Calculated properties

When the band of the symmetric C-H stretch of CH2 bonded to C and O (the higher in wavenumber of 2 such; one mode per cell) at the reacting site after the step O-HfCl3* + glycol → O-HfCl2(OCH2CH2OH)* + HCl (earlier: HfCl4 binds at O-H and loses Cl as HCl) on α-cristobalite SiO2(101) with 4.9 single silanols per nm² (1.6 nm² cell) is calculated with r2SCAN+rVV10 (remark: the product may have lower forms), the mean length of the stretching bonds is 1.094 Å and the Cartesian force constant between the bond's two atoms (along the bond) is 29.9 eV/Å².
We ran PBEsol on the band of the antisymmetric N-H stretch of NH2 bonded to Hf (the higher in wavenumber of 2 such; one mode per cell) at the reacting site before the step N-HfCl(NH2)2* + NH3 → N-Hf(NH2)3* + HCl (earlier: HfCl4 binds at N-H and loses Cl as HCl, then NH3 replaces the grafted group's Cl with NH2, releasing HCl (twice)) on β-Si3N4(0001) covered with NH2 (6.0 nm⁻²) and NH (6.0 nm⁻²) (1.5 nm² cell) and found that its mean length of the stretching bonds is 1.023 Å.